Formula; Symmetry; Case; Functional; Remark; Result
Sc3RuPd2(110) surface; P4/mmm, #123; 9.1 Å slab; DFT-PBEsol; -; work function 3.95 eV
W3MoS7Se; Pm, #6; Br_{S} defect (site 6 of 7), 1-in-28 replacement; r2SCAN+rVV10; -; "lattice constant a 5.520 Å; lattice parameter b 3.188 Å; lattice parameter c 12.58 Å; doped-site bond distance d_avg, averaged over the 3 nearest neighbours 2.620 Å; relative change in volume per atom 0.063 %"
Cd3Se2Te; Cc; (010) surface, 11.4 Å film; DFT-r2SCAN; -; conduction band minimum below the vacuum level 4.23 eV
scheelite-type barium molybdate; -; Rh_{Mo} defect, 1-in-4 replacement; TM; doubtful: it includes the strain energy of another functional's geometry; substitution energy 8.08 eV
Au2Cu3InSn6(11-20) surface; R-3, #148; 11.2 Å slab; DFT-r2SCAN; -; "mean NN distance 2.642 Å; slab thickness between the outermost nuclei 9.750 Å; shortest interatomic contact 2.606 Å"
Mg4La4Bi3SbO2; Amm2, #38; -; TM; -; DOS within ~0.4 eV of E_F 0.455 states/eV per atom
Cu6Zn(10-11) surface; R-3, #148; 8.5 Å slab; DFT-PBEsol; -; DOS within ~0.2 eV of E_F 0.344 states/eV per atom
MgGeAs2; I-42d; Ta substituting for Ge, 1 in 8; DFT-HSE06; -; "calculated energy separation between the highest filled and lowest empty states 0.774 eV; net spin magnetic moment per cell 1 Bohr magnetons; highest spin magnetic moment among all atomic sites 0.585 Bohr magnetons"
delta-Al3Ni2; P-3m1, #164; Sn_{Al} defect (11-fold site), 1-in-18 replacement; MS-PBEl; -; DOS within ~0.4 eV of E_F 0.268 states/eV per atom
VAu(010) surface; P21/m, #11; 4.1 Å slab; DFT-HSE06; doubtful: it includes the strain energy of another functional's geometry; E_surf 1.48 J/m²
K2AgAuS2; Amm2, #38; -; DFT-PBEsol; -; atomic volume 24.5 Å3/atom
Ga7As5Sb2; Cm, #8; neutral As_{Ga} defect (site 2 of 7), 42 atoms/cell; DFT-HSE06; -; calculated energy separation between the highest filled and lowest empty states 0.000 eV
Ag2GeSeTe2; Cm; B substituting for Ge, 1 in 6; DFT-r2SCAN; -; "lattice constant a 7.471 Å; lattice parameter b 13.08 Å; lattice parameter c 7.002 Å; doped-site bond distance d_avg, averaged over the 4 nearest neighbours 2.212 Å; relative change in volume per atom -3.044 %"
Sc6Sn2Si; P31m; Ti substituting for Sc (12-fold site), 1 in 18; PBEsol+DMFT; -; "maximum dynamically screened moment of a d shell in the paramagnetic state 0.539 Bohr magnetons; max. instantaneous d moment 1.719 Bohr magnetons"
NbAu4Ag; P4/mmm; -; DFT-r2SCAN; -; E_f -0.11 eV atom⁻¹
K6AsBi; P-6m2, #187; -; DFT-r2SCAN; -; "lattice constant a 5.995 Å; lattice parameter c 10.60 Å; mass per unit volume 2.608 g/cm³; mean NN distance 3.434 Å; shortest interatomic contact 3.416 Å"
Sc5RhGa4(110) surface; P4/mmm, #123; 4.7 Å slab; DFT-HSE06; -; work function 3.71 eV
Pt4S5Te3; Pm, #6; free-standing 2D crystal, 2L; r2SCAN+D3(BJ); -; cleavage energy E_cl 0.55 J/m²
SrAgCu2Sb2; P-3m1; K substituting for Sr, 1 in 4; vdW-DF-cx; -; DOS within ~0.4 eV of E_F 0.392 states/eV per atom
HfZr2NbN4(110) surface; P4/mmm, #123; 6.7 Å slab; HSE03; -; calculated electronic band gap 0.00 eV
Ti3FeRh2; P4/mmm, #123; -; PET-OMat-S (machine-learned potential); -; E_f -0.63 eV atom⁻¹
MgCdSSe; Pm, #6; neutral V_{Cd} defect (next to 1 S and 3 Se), 32 atoms per supercell, pure elements as reference; MS-PBEl; doubtful: it includes the strain energy of another functional's geometry; E_f 3.27 eV
Pd2InGa(11-20) surface; P63/mmc, #194; 8.3 Å slab; rev-vdW-DF2; -; DOS within ~0.2 eV of E_F 0.416 states/eV per atom
double perovskite strontium aluminum niobate; -; In_{Nb} defect, 1-in-4 replacement; DFT-HSE06; doubtful: the run may have ended in a false, metastable or unconverged electronic or spin state; "calculated largest energy gap near the Fermi level 4.167 eV; net spin magnetic moment per cell 0.500 Bohr magnetons; highest spin magnetic moment among all atomic sites 0.068 Bohr magnetons"